First-principles data

monoclinic Ba3Zn2SnPb3 (space group Cm) / GGA-PBEsol / crystallographic density D_x 7.486 g cm⁻³ / avg. NN distance r_NN 2.963 Å / unit cell dimension a 12.40 Å / b lattice parameter 4.883 Å / unit cell dimension c 9.497 Å / angle β between the conventional lattice vectors a and c 98.22 °